Within r2SCAN, Mg<sub>2</sub>Cd<sub>5</sub>S<sub>5</sub>Se<sub>2</sub> [Cm, no. 8] is found to have a formation energy from the elements of -1.02 eV atom⁻¹. Within r2SCAN+rVV10, Pd<sub>2</sub>NiGe<sub>4</sub> [R-3m, no. 166] (remark: doubtful: it includes the strain energy of another functional's geometry) is found to have a formation energy from the elements of -0.21 eV atom⁻¹. Within PET-OMAD-S (machine-learned potential), Ag4Pt5 [I4/mmm] is found to have a formation energy from the elements of 0.07 eV atom⁻¹. Within r2SCAN, Sc3Ir2NiSn3 [P-62m] is found to have a formation energy from the elements of -0.85 eV atom⁻¹. Within N12, Ba<sub>2</sub>LuWO<sub>6</sub> [Fm-3m, no. 225] (remark: doubtful: it includes the strain energy of another functional's geometry) is found to have a formation energy from the elements of -2.82 eV atom⁻¹. CuAgB<sub>2</sub>F<sub>10</sub> [P4, no. 75] was studied in r2SCAN, where its formation energy from the elements equals -2.38 eV atom⁻¹. Within PET-OMat-S (machine-learned potential), Ti<sub>3</sub>FeN [Cmcm, no. 63] is found to have a formation energy from the elements of -0.92 eV atom⁻¹. Within SCAN+rVV10, Hf4Te3SeH4I4 [R3m] (remark: doubtful: it includes the strain energy of another functional's geometry) is found to have a formation energy from the elements of -0.94 eV atom⁻¹. BaCu<sub>2</sub>Te<sub>2</sub> [Pnma, no. 62] was studied in LDA (remark: doubtful: it includes the strain energy of another functional's geometry), where its formation energy from the elements equals -0.74 eV atom⁻¹. Within LDA, HfZrTiSnS<sub>8</sub> [P2/m, no. 10] (remark: doubtful: it includes the strain energy of another functional's geometry) is found to have a formation energy from the elements of -1.29 eV atom⁻¹. CuHg2AlTe3Se [Pc] was studied in r2SCAN, where its formation energy from the elements equals -0.34 eV atom⁻¹. Within PET-OMat-S (machine-learned potential), PtPdCu<sub>2</sub> [Fm-3m, no. 225] is found to have a formation energy from the elements of -0.12 eV atom⁻¹. Within r2SCAN, Na<sub>2</sub>ThP<sub>2</sub> [P-3m1, no. 164] is found to have a formation energy from the elements of -1.05 eV atom⁻¹. Within r2SCAN+D3(BJ), InSbO3 [R-3] is found to have a formation energy from the elements of -1.65 eV atom⁻¹. Within r2SCAN, spodumene (LiAlSi<sub>2</sub>O<sub>6</sub>) is found to have a formation energy from the elements of -3.03 eV atom⁻¹. Experimentally, LiAlSi2O6 (C2/c) has a formation enthalpy of -3053.5 kJ/mol (spodumene, 298.15 K). Zr2TiSe3Te3 [Cm] was studied in rev-vdW-DF2, where its formation energy from the elements equals -1.06 eV atom⁻¹.